First-principles data

Task: estimate the hybrid DFT (HSE06) result for the (0001) surface of IrPt3Sb8 [R-3] (11.2 Å film).
Answer: WF 4.58 eV

Task: estimate the MS1 result for Hf$_2$S$_2$TeSe [Imm2] (remark: doubtful: it includes the strain energy of another functional's geometry).
Answer: formation energy from the elements -1.33 eV/atom